reactant-side complex (gas-phase ligand exchange, Sn(CH₃)₄ + AlCl₃ → Sn(CH₃)₃Cl + Al(CH₃)Cl₂), spin-zero state
functional: ωB97X-D3(BJ)
d(Sn–C) for the bond broken by the reaction: 2.19 Å
tin-carbon bond order from Mayer analysis for the bond that the reaction breaks: 0.80
d(Al–Cl) for the bond broken by the reaction: 2.10 Å
aluminum-chlorine bond order from Mayer analysis for the bond that the reaction breaks: 1.17
d(Sn–Cl) for the bond formed by the reaction: 5.27 Å
bond order (Mayer) of the Sn–Cl bond formed on going from reactants to products: 0.00

transition state for the gas-phase protolysis reaction Sn(CH₃)₄ + CH₃SH → Sn(CH₃S)(CH₃)₃ + CH₄, singlet reaction channel
functional: ωB97X-D3(BJ)
d(Sn–C) of the breaking bond: 2.41 Å
breaking-bond Sn-C MBO: 0.54
d(H–S) of the breaking bond: 1.70 Å
breaking-bond H-S MBO: 0.46
r(Sn–S) for the bond being formed: 2.83 Å
Mayer bond index for the forming Sn-S bond: 0.43